Computed values

Task: estimate the PBE0 result for RuAg2O2F4 (C2/m).
Answer: calculated energy gap 2.61 eV

Q: What does DFT (r2SCAN) give for neutral V(B) in scandium niobium boride ScNb2B6 (No. 162) (54 atoms per supercell)?
A: The average nearest-neighbor outward relaxation at the defect site is 0.051 Å and the largest displacement of a host atom is 0.070 Å.